Computed values

amorphous phase of Zr2Al2O7, reaction Al-O + H2O → Al-OH + H-O of one molecule with one Al-O bond, one typical scissile bond of 2.08 Å, first coordination shell of the attacked Al: 5 O, of the leaving O: 2 Al, 2 Zr at 91°, 94° and 109° from the bond by PBE0-D3(BJ) on r2SCAN+rVV10 geometries (remark: the same calculation in r2SCAN+rVV10 missed its lab check on reaction energies; a learned potential made the glass; other bonds change too; the search is unsure in glasses with a metal) -> ΔEr with respect to the isolated gas molecule and the empty glass host (exothermic if < 0) 0.62 eV
H-transfer step from adsorbed CH2NH to the Mo(110) surface, CH2NH* → CHNH* + H* by r2SCAN+rVV10//rev-vdW-DF2 (remark: not checked against measurements) -> reaction energy at infinite separation of the adsorbed species -0.72 eV
OH-terminated amorphous SiO2 (4.1 OH nm⁻²), reaction O-H* + HfCp(NMe2)3 → O-Hf(C5H5)(NMe2)2* + HNMe2 (HfCp(NMe2)3 = (cyclopentadienyl)tris(dimethylamido)hafnium) at a full inhibitor layer of 1,2,4-triazole (bound by triazole + OH* → C2H2N3* + H2O; 3.4 per nm²), slab cell with a surface area of 1.45 nm² by HSE06-D3(BJ)//r2SCAN+rVV10 (remark: not checked against measurements; a spectator ligand has slipped on or left its metal; one patch of a glass that a learned potential made; the slab has a lower form) -> reaction energy from the separated reactants to the adsorbed products 0.26 eV
splitting of adsorbed BH2N(C(CH3)(NCH3))(CH3) into surface-bound BH2 and N,N'-dimethylacetamidinate fragments on the (10-11) face of ruthenium, Me-amd: N,N'-dimethylacetamidinate by optB88-vdW//rev-vdW-DF2 (remark: not checked against measurements) -> reaction energy at infinite separation of the adsorbed species 0.02 eV
Rh(acac)(CO)2* dissociation on Rh(111) (forming Rh(CO)2* + acac*), acac: acetylacetonate by r2SCAN+rVV10//rev-vdW-DF2 (remark: this method puts whole depositions too far uphill; the slab's lower magnetic state isn't used) -> reaction energy at infinite separation of the adsorbed species 0.13 eV
the reaction CNH* → NH* + C* on W(110) by r2SCAN+rVV10//rev-vdW-DF2 (remark: not checked against measurements) -> reaction energy at infinite separation of the adsorbed species -1.36 eV
the reaction NO* → N* + O* on Ir(211) by optB88-vdW//rev-vdW-DF2 (remark: not checked against measurements) -> reaction energy at infinite separation of the adsorbed species -1.33 eV
the reaction TaH3* → TaH2* + H* on Si-terminated TaSi2(10-12) by optB88-vdW//rev-vdW-DF2 (remark: this method puts whole depositions too far uphill; the surface itself rearranges) -> reaction energy at infinite separation of the adsorbed species -0.05 eV
loss of one F atom from adsorbed SiF2 to the surface, forming SiF* and F*, on Si-terminated NbSi2(10-12) by r2SCAN+rVV10//rev-vdW-DF2 (remark: not checked against measurements) -> reaction energy at infinite separation of the adsorbed species -0.33 eV
the reaction Zr(Cp)* → Zr(cyclo[CCHCHCHCH])* + H* on Si-terminated ZrSi2(021) (axes c < a < b) by r2SCAN+rVV10//rev-vdW-DF2 (remark: this method puts whole depositions too far uphill) -> reaction energy at infinite separation of the adsorbed species 0.32 eV
hydrogen-terminated silicon (111) with one Si-H bond per top-layer atom, etch step (*Si)GeCl3 → *SiCl + GeCl2(g) (GeCl2 leaving), 1.15 nm² slab model by HSE06-D3(BJ)//r2SCAN+rVV10 (remark: r2SCAN+rVV10 missed its lab check on desorption) -> ΔEr (final state: separated products) 0.95 eV, desorption energy of the gas-phase product 0.47 eV
the reaction Ta(NH2)Cl* → TaCl* + NH2* on N-terminated ε-TaN(10-11) by RPBE//rev-vdW-DF2 (remark: this method puts whole depositions too far uphill) -> reaction energy at infinite separation of the adsorbed species -0.06 eV